First-principles data

## V4Mo3(0001) slab (space group No. 166), thickness t = 12.4 Å
hybrid DFT (HSE06) results
calculated bandgap: 0.00 eV